1. Mo + Ir system (two neutral atoms in free space), spin treatment: unrestricted, state: lowest found: scalar-relativistic LDA (remark: unlike r2SCAN's) number of unpaired electrons (nα − nβ) at r = 0.35 Å 3
2. Al-doped tetragonal (P42/nmc) ZrO2 with Al on 6.25% of cation sites and compensating vacancies on 1.56% of O sites, on a (001) polar-phase template at -3% epitaxial strain, in its own energetically favored orientation, one Zr30Al2O63 quasirandom configuration: HSE06 on r²SCAN+rVV10 geometries (remark: not checked against measurements) calculated bandgap (counting any defect levels) 5.3 eV
3. HfO2:Si (Pca2₁, Si on 6.25% of cation sites), on a (111) polar-phase template at +1% epitaxial strain, in its own energetically favored orientation, one Hf30Si2O64 quasirandom configuration: r²SCAN+rVV10 (remark: not checked against measurements) ΔE relative to the polar Pca2_1 film 0.0 meV per formula unit
4. cyclo[CH(SiCl)CHCHCHCH](ad) → C5H5(ad) + SiCl(ad) step on the Si termination of hexagonal MoSi2(10-11): harmonic transition-state theory on rev-vdW-DF2 (remark: this method missed its lab check on barriers) log10(kf/s⁻¹) at 200 °C 3.6, log10(kf/s⁻¹) at 300 °C 5.4, log10(kf/s⁻¹) at 400 °C 6.6, log10 of the reverse rate coefficient in s⁻¹ per surface site at 300 °C, for unit coverages of the reacting species 6.8
5. hydroxylated (-111) surface of monoclinic ZrO2 with 4.5 bridging OH groups per nm², Hf atom (in C7H12HfNO; bonded to O, N and 5 C, and to 2 O of the surface) of the adsorbed product of the step O-Hf(C5H5)(NMe2)2* + H2O → O-Hf(C5H5)(NMe2)(OH)* + HNMe2 (earlier: HfCp(NMe2)3 binds at O-H and loses NMe2 as HNMe2), adsorbate coverage of 0.75 per nm²: HSE06 ΔSCF on r²SCAN+rVV10 geometries (remark: not checked against measurements; the product may have lower forms; less sure for a transition metal in a compound) Hf 4f7/2 CLS (reference: Hf coordinated to 3 N and 5 C in a free CpHf(NMe2)3 molecule) 0.36 eV
6. N on O's site in amorphous InGaZnO4 of low density (5.24 g/cm³), at an O site originally bonded to Zn at 1.86 Å, Zn at 1.89 Å, In at 2.05 Å: HISS (remark: a learned potential made the glass; not checked against measurements, and a related check on crystals missed; one site in one model) ΔE_rxn of O vacancy filling (½N2 reference, charge 0 → -1, EF = EC, negative when favored) 0.14 eV, ΔE_rxn of O vacancy filling (½N2 reference, charge +2 → -1, EF = EC, negative when favored) -1.23 eV
7. CaAuIn (Pnma, No. 62), crystal structure from r2SCAN, cell edges b, a, c in order of increasing length: LAK + Boltzmann transport with a constant relaxation time (remark: the same calculation in r2SCAN missed its lab check on Hall coefficients for a constant mean free path) ordinary RH at 295 K (H ∥ a, low-field limit, negative if electron-like) 3.41 ×10⁻¹⁰ m³/C, weak-field ordinary Hall coefficient at 295 K with the magnetic field along the b axis -5.63 ×10⁻¹⁰ m³/C, ordinary Hall coefficient R0 in the low-field limit (T = 295 K, H ∥ c, negative for electrons) -2.76 ×10⁻¹⁰ m³/C, ordinary ⟨RH⟩ (295 K, B → 0, orientation average) -1.66 ×10⁻¹⁰ m³/C
8. α-quartz SiO2 (P3_221, No. 154), complex of substitutional C on the Si site and a Cu interstitial, most stable geometry for each charge state: HSE06 (remark: not checked against measurements) relaxation volume in charge state +2 with the Fermi level at the valence band maximum -14.0 Å^3, relaxation volume in charge state +2 with the Fermi level at the conduction band minimum 19.7 Å^3
9. single Cu atom on a free-standing 1H-MoS2 sheet one layer thick, with one S vacancy on its upper face, stretched 6% biaxially, landing site when arriving from above: r²SCAN+rVV10 (remark: this method missed its lab check) z − z_mid, with z_mid the mid-plane of the sheet 1.57 angstrom
10. a Ge dangling bond (backed by two Si and one Ge) near the interface of SiO2 on relaxed Si0.75Ge0.25(001), 0.9 Å into the Si0.75Ge0.25 from interface 1, total charge 0, reaction: Ge• + H2 → Ge-H + H: r²SCAN + transition-state theory with a kT/h prefactor (remark: one path at one site in one model; the released atom ends up bonded, not free; an end point may not be fully relaxed; the same calculation in HSE06 missed its lab check) log10(kf/s⁻¹) with zero-point energy correction at 125 °C -2.0, log10(kf/s⁻¹) with zero-point energy correction at 400 °C 4.3, log10 of the backward rate constant in s⁻¹, including ZPE correction, at 125 °C 7.7, log10 of the backward rate constant in s⁻¹, including ZPE correction, at 400 °C 10.1
11. monoclinic HfO2(-111) hydroxylated to 2.3 bridged and 2.3 terminal OH groups/nm², C atom (in C3H9HfNO; bonded to 3 H and N) of the adsorbed product of the step (O)2Hf(NEtMe)2* + H2O → (O)2Hf(NEtMe)(OH)* + HNEtMe (earlier: Hf(NEtMe)4 binds at O-H and loses NEtMe as HNEtMe, then the grafted group loses NEtMe as HNEtMe to another O-H), adsorbate coverage of 0.76 per nm²: r²SCAN ΔSCF on r²SCAN+rVV10 geometries (remark: not checked against measurements; the product may have lower forms) carbon 1s core-level shift (CLS) from the C site with 3 H and one N as nearest neighbours in an isolated Hf(NEtMe)4 molecule -0.13 eV, carbon 1s chemical shift (initial-state part only) vs. C bonded to 3 H and N in gas-phase tetrakis(ethylmethylamino)hafnium 0.41 eV, C 1s final-state shift vs. C bonded to 3 H and N in TEMAHf vapor -0.54 eV
12. c-Si, complex of a substitutional C impurity and a N interstitial, charge state -1: r²SCAN (remark: such values missed their lab check; one k-point can split like atoms by about 0.3 eV; the frozen core may make Si's shifts 10 to 20% too large) ΔEB(Si 2p) w.r.t. perfect bulk (initial-state approx., 1 atom, 1.2 Å from defect center) -0.31 eV, average change in silicon 2p binding energy from its perfect-crystal value for 2 atoms 2.3 Å from the defect center (initial-state approximation) 0.40 eV, ΔEB(Si 2p) w.r.t. perfect bulk (initial-state approx., 1 atom, 3.0 Å from defect center) -0.80 eV, ΔEB(Si 2p) w.r.t. perfect bulk (initial-state approx., 1 atom, 3.1 Å from defect center) 0.15 eV, average initial-state Si 2p core-level shift (CLS, binding-energy scale) from pristine bulk for 2 atoms in the shell 3.3 Å from the defect center, lower in value of the shell's 2 environments -0.44 eV, initial-state Si 2p core-level binding energy shift relative to the pristine crystal, averaged over 2 atoms at 3.3 Å from the defect center (higher value of 2 inequivalent site types at that distance) -0.20 eV
13. splitting of chemisorbed SiClI into adsorbed SiI and a chlorine adatom on Si-terminated Mo3Si(110): r²SCAN+rVV10//rev-vdW-DF2 (remark: the same calculation in rev-vdW-DF2 missed its lab check) activation barrier relative to the adsorbed reactant 0.61 eV
14. gaseous GeCl4: ωB97X-D3(BJ) μ 0.00 D
15. ZnO:Mg (50 cat%), layered hexagonal structure with the layers fixed flat, in-plane lattice fixed to that of wurtzite (0001) at +2% biaxial strain, one Zn24Mg24O48 special quasirandom structure: LDA (remark: not checked against measurements) a-axis lattice constant 3.280 angstrom, unit-cell parameter c 4.443 angstrom
16. reaction N2H4* → 2 NH2* on Ir(111) precovered with 1.2 (MeCp) per nm², simulation cell of 1.61 nm² in the surface plane: optB88-vdW//rev-vdW-DF2 (remark: not checked against measurements) ΔE_rxn (species adsorbed separately) -1.09 eV
17. periclase (MgO), substitutional Ga on the Mg site, charge -1, atom: O with 5 Mg at 1.95 to 2.11 Å and 1 Ga at 2.32 Å, 2.3 Å from the defect: HSE06 ΔSCF on r²SCAN geometries (remark: such values missed their lab check) ΔBE(O 1s) vs. defect-free bulk -1.25 eV
18. β-Si3N4(0001) substrate with reactive-site densities of 6.0 NH2/nm² and 6.0 NH/nm², reaction N-H* + Si2Cl6 → N-Si(SiCl3)Cl2* + HCl (first ligand exchange; SiCl3 = trichlorosilyl), 1.50 nm² slab cell: ωB97M-V//r²SCAN+rVV10 (remark: r2SCAN+rVV10 missed its lab check on barriers; other bonds change too) Eb,rev referenced to the adsorbed products 1.03 eV, overall activation energy, largest rise from any state to a later one, with desorption included 0.79 eV
19. Ba3Ge5 (Cmcm, No. 63), crystal structure from r2SCAN, cell edges b, a, c in order of increasing length: PBEsol average carrier speed at the Fermi level 3.61 ×10⁵ m/s
20. one nickel atom on an unsupported 1H-NbS2 monolayer with a pair of sulfur vacancies stacked directly above one another in the two faces: RPBE on rev-vdW-DF2 geometries (remark: not checked against measurements) ΔE‡ for passage through the sheet, relative to the landing site 1.19 eV
21. Ca-Si co-doped wurtzite AlN with 16.7% Ca and 16.7% Si on the cation sites, (0001) monodomain film, in-plane biaxial strain -2%, a single quasi-random Al32Ca8Si8N48 configuration: r²SCAN+rVV10 (remark: not checked against measurements) e31 -0.75 C/m2, e15 -0.51 C/m2, e31,f -0.96 C/m2
22. anti-CdI2-type Ti2O (P-3m1), r2SCAN structure: LAK + Boltzmann transport with a constant mean free path (remark: the same calculation in r2SCAN missed its lab check) 295 K Hall concentration (unsigned, from the mean Hall coefficient) 2.51 ×10²² cm⁻³, μH(295 K) per nm of mean free path 1.54 cm²/(V s)
23. TaSi2 (P6_222, No. 180), Ta on the Si site: RPBE + defect scattering theory (remark: not checked against measurements) orientationally averaged specific residual resistivity (dilute limit) 54.5 μΩ cm per at.%
24. an intermediate of the gas-phase ligand exchange Ti(N(CH3)2)4 + BH3 → TiH(N(CH3)2)3 + BH2N(CH3)2, singlet, with both the old and the new bonds: ωB97M-V//ωB97X-D3(BJ) (remark: not checked against measurements) enthalpy change from the free reactants at 298 K -182.0 kJ/mol